Calculated properties

Q: What does PET-OMAD-S (machine-learned potential) give for ordered Ga0.5Al0.5N (space group No. 156) (P3m1 order with 38% unlike pairs)?
A: The total energy with respect to the P3m1 configuration with 25% unlike-atom pairs is -0.109 meV/atom.

Task: estimate the r²SCANh result for ordered ZnS0.5Te0.5 (space group No. 156) (P3m1 order with 12% unlike pairs) (remark: doubtful: it includes the strain energy of another functional's geometry).
Answer: total energy with respect to the P3m1 configuration with 25% unlike-atom pairs -1.045 meV/atom

Task: estimate the PBE result for Mg3Zn5O8 (space group P3m1) (P3m1 order with 38% unlike pairs) (remark: doubtful: it includes the strain energy of another functional's geometry).
Answer: total energy with respect to the P3m1 configuration with 25% unlike-atom pairs -1.036 meV/atom

Q: What does PBE give for NbSiC2 (space group No. 186) (P3m1 order with 50% unlike pairs) (remark: doubtful: it includes the strain energy of another functional's geometry)?
A: The total energy with respect to the P3m1 configuration with 25% unlike-atom pairs is 95.99 meV/atom.